compound & symmetry & method & remark & onset of direct absorption at 1 per μm [eV] & calculated onset above band gap [eV] & onset of direct absorption at 10 per μm [eV] & direct absorption at 589 nm [per μm] & efficiency of an ideal solar cell 0.5 μm thick by direct absorption [%] \\
\hline
TaH6C2O2Br3 & P-1 & r2SCAN+rVV10 shifted to the HSE06 gap & - & 3.63 & 0.06 & 3.66 & 0.00 & 0.8 \\
rhombohedral C2EuO6Rb2 & R-3m & r2SCAN shifted to the HSE06 gap & - & 3.10 & 0.34 & 4.06 & 0.00 & 3.5 \\
tetragonal Br5Fr4K & I4/m & r2SCAN+rVV10 shifted to the HSE06 gap & - & 5.12 & 0.09 & 5.96 & 0.00 & 0.0 \\
monoclinic C7H3CdNO4 & P21/c & r2SCAN+rVV10 shifted to the HSE06 gap & - & 4.54 & 0.08 & 4.63 & 0.00 & 0.0 \\
orthorhombic C4H2O3 & P212121 & r2SCAN+rVV10 shifted to the HSE06 gap & - & 4.53 & 0.20 & 5.01 & 0.00 & 0.0 \\
C14H18Cl2CrN2 & P-1 & r2SCAN+rVV10 shifted to the HSE06 gap & - & 4.31 & 0.43 & 4.50 & 0.00 & 0.0 \\
trigonal Br6CaCsPm & P-31c & r2SCAN+rVV10 shifted to the HSE06 gap & 4f levels left out & 5.75 & 0.02 & 5.82 & 0.00 & 0.0 \\
monoclinic GeS3Y & P21/c & r2SCAN shifted to the HSE06 gap & - & 3.02 & 0.22 & 3.51 & 0.00 & 4.1 \\